First-principles data

Compound, Symmetry, Case, Functional, Remark, Result
"(La, Na) co-doped Ruddlesden-Popper Sr4Ti3O10 (2 La and 2 Na on Sr sites per 2 formula units)", -, "lowest arrangement found, stress-free, space group Pc, the ideal Ruddlesden-Popper cell's axes a ≤ b, single domain at 0 K and fixed strain", LDA, "the same calculation in r2SCAN+rVV10 missed its lab check; the Ruddlesden-Popper cell can't hold tilts that may lower it; the cell is polar, so this may be a frozen ferroelectric's response; its symmetry isn't settled", mean static permittivity 66.8; static permittivity along a 89.9; static permittivity along b 89.9; static permittivity along c 20.6
gaseous InH, -, name: indium monohydride, binary-encounter-Bethe (BEB) theory on G0W0 levels//ωB97X-D3(BJ), not checked against measurements, electron energy at the peak of the ionization cross section 60 eV
wurtzite aluminum nitride, "P6_3mc, no. 186", "Ti replacing Al paired with Mg replacing Al (Ti_Al–Mg_Al), lowest-energy structure taken separately for each charge", HSE06, not checked against measurements, "change in formation energy at a hydrostatic volume change of -1.5% (charge -1, Fermi level at the valence band top) 191 meV; change in formation energy at a hydrostatic volume change of +1.5% (charge -1, Fermi level at the valence band top) -190 meV; change in formation energy at -2% biaxial strain in the (001) plane (charge -1, Fermi level at the valence band top) 697 meV; change in formation energy at +2% biaxial strain in the (001) plane (charge -1, Fermi level at the valence band top) -739 meV; change in formation energy at -1% strain under uniaxial stress along [100] in the most favourable orientation (charge -1, Fermi level at the valence band top) 124 meV; change in formation energy at +1% strain under uniaxial stress along [100] in the most favourable orientation (charge -1, Fermi level at the valence band top) -138 meV"
C2H4 adsorbed on Si-terminated HfSi(210) (axes b < c < a), -, -, optB88-vdW//rev-vdW-DF2, the same calculation in rev-vdW-DF2 missed its lab check, adsorption energy (negative if bound) -0.85 eV; formation energy (against CH4(g) and H2(g)) 1.46 eV
"fluorinated (111) surface of cubic bixbyite In2O3, 3.4 F atoms/nm²", -, "reaction In(NH2)3* → In vacancy + In(NH2)3(g) at a top In atom (originally bonded to 3 O and 3 F), 1.78 nm² supercell", rev-vdW-DF2//r2SCAN+rVV10, not checked against measurements, desorption energy of the etch product 4.98 eV
"SiH3Cl* → SiH2Cl* + H* on CoSi2(111), Si-terminated, 3.6 CO nm⁻² precoverage", -, supercell area of 1.12 nm², optB88-vdW//rev-vdW-DF2, not checked against measurements, reaction energy (each species adsorbed separately) -0.32 eV
pre-reactive complex for gas-phase ligand exchange between AlH(CH3)2 and TiCl4 to form AlH(CH3)Cl and Ti(CH3)Cl3, -, singlet spin state, ωB97X-D3(BJ), -, Ti-C distance (bond that the reaction forms) 4.22 Å; Ti-C Mayer bond order (bond that the reaction forms) 0.00
interstitial H near the interface of ZrO2/SiO2 on Si(001), -, "2.1 Å into the amorphous SiO2 from interface 2, the first interface of SiO2 with ZrO2, bonded to 1 O at charge +1, bonded to 1 Zr at charge -1, Fermi level at the VBM of Si, against H2 molecules", HISS, one site in one model; not checked against measurements, formation energy (charge +1) -0.09 eV; formation energy (charge -1) 0.89 eV
diamond-cubic germanium, -, "substitutional N paired with substitutional C (N_Ge–C_Ge), at the measured lattice, charge -1, C3v symmetry, local vibrational mode: the highest of 3, 2-fold degenerate", PBEsol, the cell may be too small, "harmonic wavenumber (64-site cell, one k-point) 686 cm-1"
zero-bias junction of FE ZrO2(001) (Pca2_1) with Ti-terminated TiN(111) on both sides, -, "8 cation planes thick, rock-salt TiN strained to fit the film, abrupt single-domain model, polarization counted from cubic fluorite, with 1/2 O removed and 1/2 N added for each outermost cation at its top interface, at the bottom electrode", spin-polarized r2SCAN+rVV10 on geometries relaxed without spin, "the same calculation in r2SCAN+rVV10 missed its lab check; a band edge is near the Fermi level in r2SCAN+rVV10, so carriers may spill into the film; electrons in the film probably pin an interface's barrier; includes any change in the interface's bonding", change in the electron barrier on polarization switching (pointing away from the electrode minus toward it) 0.58 eV
HfZrO4 (HZO), "Pc, no. 7", "N replacing O paired with La replacing Zr (N_O–La_Zr), polar orthorhombic phase, Hf and Zr in alternate (001) planes, charge +2, at a 3-fold site of O, C1 symmetry, local vibrational mode: the only one", r2SCAN, -, "share of the mode's kinetic energy (on the defect's N) 0.65; share of the mode's kinetic energy (on an O 1.47 Å from the defect's N, the higher in share of 2 such) 0.19; share of the mode's kinetic energy (on an O 1.47 Å from the defect's N, the lower in share of 2 such) 0.14"
the transition state of the gas-phase silylation Zr(N(CH3)2)4 + Si2H6 → Zr(N(CH3)2)3(SiH3) + SiH3N(CH3)2, -, singlet path, ωB97X-D3(BJ), -, magnitude of the imaginary frequency 220 cm-1; Zr-Si distance (additional bond between the two reactants) 2.86 Å; Zr-Si Mayer bond order (additional bond between the two reactants) 0.27; Zr-H distance (additional bond between the two reactants) 2.43 Å; Zr-H Mayer bond order (additional bond between the two reactants) 0.15; total Hirshfeld charge on the first reactant's atoms 0.15 e